crystal	symmetry	theory	computed band gap [eV]
MgHf2N3	Pnma	HSE	0.0
trigonal K3NaCd2F9	P-3m1	r²SCAN	0.0
hexagonal TiTa3Se6	P6322	HSE	0.1
TlCoCl3	Pbca	HSE	4.2
Mg6In5Ga	C2/m	r²SCAN	0.0
hexagonal Y3IrGa3Si2	P-62m	r²SCAN	0.0
Sr3Y2O6	I4/mmm	HSE	4.1
tetragonal CaMg30NbO32	P4/mmm	HSE	1.8
monoclinic KCe(NH2)4	C2/c	HSE	2.7
triclinic TlPuSiS4	P-1	HSE	2.8
orthorhombic C6H5AgN2O2S	P212121	HSE	3.4
monoclinic Li2B6O9F2	Cc	HSE	8.1
orthorhombic Y6IrIn2	Amm2	r²SCAN	0.0
rhombohedral LuH2Br	R-3m	HSE	2.3
tetragonal Rb2CdCl2F2	I4/mmm	HSE	5.4
triclinic C10H24Mn2O14	P-1	HSE	5.2
rhombohedral Co2Sn3Te3	R-3	HSE	1.1
orthorhombic Ba4FeTi2O10	Cmce	HSE	3.3
rhombohedral LaH2I	R-3m	HSE	3.0
monoclinic K2NaScCl6	P21/c	r²SCAN+rVV10	4.6
orthorhombic La2Al3Si	Pmm2	r²SCAN	0.0
Tc2O5F4	P21/c	HSE	3.5
rhombohedral MnCr2TiO6	R3	HSE	3.1
cubic Fr2PoBr6	Fm-3m	HSE	3.2